Calculated properties

When RbLuO2 (R-3m) is calculated with HSE06, of the electrons alone, at long wavelengths, the optical birefringence is 0.083 and the refractive index (RI) is 1.833. We ran r2SCAN, of the electrons alone, at long wavelengths on orthorhombic AsO5P (P2_12_12_1) and found that its optical birefringence is 0.058 and its refractive index (RI) is 1.760. When tetragonal GeHf3O8 (I-42m) is calculated with HSE06, of the electrons alone, at long wavelengths, the optical birefringence is 0.065 and the refractive index (RI) is 2.067. We ran HSEsol, of the electrons alone, at long wavelengths on tetragonal digallium pentatelluride (Ga2Te5) (I4/m) and found that its optical birefringence is 0.647 and its refractive index (RI) is 3.571. We ran r2SCANh, of the electrons alone, at long wavelengths on tetragonal Ga2SiTe (I-42d) and found that its optical birefringence is 0.031 and its refractive index (RI) is 3.379. When orthorhombic GeO5Sc2 (Amm2) is calculated with r2SCAN, of the electrons alone, at long wavelengths, the optical birefringence is 0.027 and the refractive index (RI) is 1.993. When tetragonal Cd2HgMgS4 (I-42m) is calculated with r2SCANh, of the electrons alone, at long wavelengths, the optical birefringence is 0.010 and the refractive index (RI) is 2.283. When C5A3 (pentacalcium trialuminate) is calculated with r2SCAN0, of the electrons alone, at long wavelengths, the optical birefringence is 0.004 and the refractive index (RI) is 1.652. When NaAlSe2 (I4/mcm) is calculated with B3LYP, of the electrons alone, at long wavelengths, the optical birefringence is 0.186 and the refractive index (RI) is 2.172. When Ba3Al2Sb4 (Pnma) is calculated with HSEsol, of the electrons alone, at long wavelengths, the optical birefringence is 0.133 and the refractive index (RI) is 3.184. We ran r2SCAN, of the electrons alone, at long wavelengths on rhombohedral Lu6O12W (R-3) and found that its optical birefringence is 0.046 and its refractive index (RI) is 2.096. When monoclinic Mo2O9Zn3 (P2_1/m) is calculated with r2SCANh, of the electrons alone, at long wavelengths, the optical birefringence is 0.042 and the refractive index (RI) is 1.822. When low-pressure magnesium boron nitride is calculated with r2SCAN, of the electrons alone, at long wavelengths, the optical birefringence is 0.220 and the refractive index (RI) is 1.959. When monoclinic AlGa2Te3 (C2/m) is calculated with r2SCAN, of the electrons alone, at long wavelengths, the optical birefringence is 0.412 and the refractive index (RI) is 2.794. We ran r2SCANh, of the electrons alone, at long wavelengths on monoclinic MgO6Tb2Ti (P2_1/c) and found that its optical birefringence is 0.048 and its refractive index (RI) is 2.073. When zinc blende GeSi is calculated with r2SCAN, of the electrons alone, at long wavelengths, the optical birefringence is 0.000 and the refractive index (RI) is 3.599. When rock salt barium monoxide (Fm-3m) is calculated with r2SCAN, of the electrons alone, at long wavelengths, the optical birefringence is 0.000 and the refractive index (RI) is 1.970. Experimentally, it has a refractive index of 1.93 (rock salt). We ran r2SCAN, of the electrons alone, at long wavelengths on orthorhombic O3SrZn2 (Immm) and found that its optical birefringence is 0.042 and its refractive index (RI) is 2.037. We ran HSE06, of the electrons alone, at long wavelengths on tetragonal Ba2O7SrTi2 (I4/mmm) and found that its optical birefringence is 0.027 and its refractive index (RI) is 2.140. When calcite-type aluminum orthoborate is calculated with HSE06, of the electrons alone, at long wavelengths, the optical birefringence is 0.073 and the refractive index (RI) is 1.734. We ran HSE06, of the electrons alone, at long wavelengths on chalcopyrite As2BeGe and found that its optical birefringence is 0.015 and its refractive index (RI) is 3.252. We ran r2SCANh, of the electrons alone, at long wavelengths on rhombohedral GaInMgO4 (R3m) and found that its optical birefringence is 0.056 and its refractive index (RI) is 1.873. When orthorhombic LaO9Ta3 (Pnma) is calculated with r2SCANh, of the electrons alone, at long wavelengths, the optical birefringence is 0.113 and the refractive index (RI) is 2.206. We ran HSE06, of the electrons alone, at long wavelengths on tetragonal La2PbTe4 (I-42d) and found that its optical birefringence is 0.096 and its refractive index (RI) is 3.461.